AgNb5 (Cmmm) was studied in r2SCAN, where its optical reflectivity R at 450 nm equals 56 %, its optical reflectivity R at 550 nm equals 63 %, its optical reflectivity R at 633 nm equals 66 % and its optical reflectivity R at 650 nm equals 67 %. Within r2SCAN, Sc6CP3 (P21/c) is found to have a (ρλ)_max (worst transport axis) of 38.5 ×10⁻¹⁶ Ω m². Within r2SCAN+U, alpha-MoNiO4 (C2/m) is found to have a m*_DOS (electrons) of 9.3 m_0, an effective density of states in the conduction band at 300 K of 7.2e+20 cm⁻³, a ΔE to next CB (same spin) of 0.00 eV, an absolute energy difference between the majority- and minority-spin conduction band edges of 0.04 eV, a hole mass of 2.7 m_0 and a m*_DOS,h of 4.4 m_0. Within HSE06, Ge7Si9 (P1) is found to have a calculated direct band gap of 1.11 eV and a calculated fundamental gap including spin–orbit effects of 1.00 eV. SrCuGaGe2 (I-4m2) was studied in r2SCAN, where its principal component of the electric field gradient at the germanium site equals -9.31 ×10²¹ V/m², its EFG asymmetry parameter η at the Ge site equals 0.39, its abs(CQ) for Ge equals 44.1 MHz and its highest Ge NQR frequency equals 7.26 MHz. Ti2V2Ni (I4/mmm) was studied in r2SCAN, where its Im ε_inter at ħω = 0.5 eV equals 102, its Im ε_inter at ħω = 0.75 eV equals 69, its Im ε_inter at ħω = 1 eV equals 51, its Im ε_inter at ħω = 1.25 eV equals 37, its Im ε_inter at ħω = 1.5 eV equals 31 and its Im ε_inter at ħω = 2 eV equals 23. Within HSE06, RbKSrCl4 (I4mm) is found to have a calculated bandgap energy of 5.88 eV. ScNbS4 (C2/m) was studied in r2SCAN+rVV10, where its Im ε_inter at ħω = 3 eV equals 6.1 and its Im ε_inter at ħω = 5 eV equals 9.0. Ti2NiPd9 (P4/mmm) was studied in r2SCAN, where its bare plasma frequency ωpl equals 2.78 eV, its rms electron group velocity at EF equals 2.82 ×10⁵ m/s, its ρλ equals 20.6 ×10⁻¹⁶ Ω m², its minimum plasma energy ħω_p equals 2.35 eV, its largest principal plasma frequency equals 2.98 eV and its ρ × λ (best axis) equals 18.2 ×10⁻¹⁶ Ω m². Within r2SCAN, GaRhBa (P213) is found to have an average Bader charge of Ba of 1.20 e, an average Bader charge of Rh of -1.17 e and an average Bader charge of Ga of -0.04 e. C11H15N5O6 (P21) was studied in r2SCAN+rVV10, where its energy separation between the two highest valence bands equals 0.00 eV. AlFe8TaZr2 (R3m) was studied in r2SCAN, where its 3p-projected electron count per Al site in the occupied bands equals 2.6 and its mean energy of the filled aluminum 3p states measured from the Fermi level equals -3.27 eV. Within r2SCAN, Al6Ni5Cr (Cmmm) is found to have a cell volume per atom of 12.2 Å3/atom. Within r2SCAN+rVV10, C10H12AgN7O3 (P-1) is found to have a hole effective mass along a direction 4° from [1−10] of 2.7 m_0 and a hole effective mass along a direction 9° from [01−1] of 25 m_0. AlIn2PdIr2Zr3 (Amm2) was studied in r2SCAN, where its E_form equals -0.84 eV/atom. Within HSE06, Cd2Cs3Br7 (I4/mmm) is found to have a calculated direct band gap of 3.11 eV, a calculated fundamental gap including spin–orbit effects of 2.63 eV and a calculated lowest direct energy gap with spin–orbit effects of 2.92 eV. InZn2Sc2 (P4/mbm) was studied in r2SCAN, where its unscreened Drude plasma energy equals 3.76 eV, its unscreened plasma energy (minimum over polarisation directions) equals 2.87 eV, its energy of the lowest-lying plasmon equals 13.39 eV, its negative of the ratio of the real to the imaginary part of the permittivity at 633 nm equals 0.16, its solar-weighted absorptance of an optically thick sample equals 42 % and its T_vis of a 10 nm film equals 28 %. HfAc2Tl2S6 (C2/m) was studied in r2SCAN+rVV10, where its principal component of the electric field gradient at the thallium site equals -7.10 ×10²¹ V/m², its EFG asymmetry parameter η at the Tl site equals 0.19, its principal component of the electric field gradient at the actinium site equals 18.3 ×10²¹ V/m², its EFG asymmetry parameter η at the Ac site equals 0.35, its principal component of the electric field gradient at the hafnium site equals 0.41 ×10²¹ V/m² and its EFG asymmetry parameter η at the Hf site equals 0.28. Within r2SCAN, Ga6MnSm2 (Fm-3m) is found to have a shortest Mn–Ga distance of 2.50 Å and a shortest Sm–Ga distance of 3.13 Å. Within r2SCAN, BaMgPd (P4/nmm) is found to have an unscreened Drude plasma energy of 3.23 eV, an unscreened plasma energy (minimum over polarisation directions) of 2.34 eV, an energy of the lowest-lying plasmon of 7.23 eV, a negative of the ratio of the real to the imaginary part of the permittivity at 633 nm of 0.51, a solar-weighted absorptance of an optically thick sample of 39 % and a T_vis of a 10 nm film of 37 %. Within r2SCAN, Sn5Sr4Si2 (P2/m) is found to have an absorption cross section per unit volume of a small sphere in water from 400 to 700 nm of 14 μm²/μm³ and an absorption cross section per unit volume of a small sphere in water from 700 to 1350 nm of 8.5 μm²/μm³. U2ScK3O9 (P-3m1) was studied in r2SCAN, where its avg. Bader vol. (K) equals 17.5 Å³, its avg. Bader vol. (Sc) equals 8.6 Å³, its avg. Bader vol. (U) equals 14.1 Å³ and its avg. Bader vol. (O) equals 14.7 Å³. Within HSE06, V4Fe2O13 (P21/c) is found to have a calculated bandgap energy of 3.56 eV. Within r2SCAN, CuPd7As2 (I4/mmm) is found to have a density of states at the Fermi level of 0.39 per eV per atom.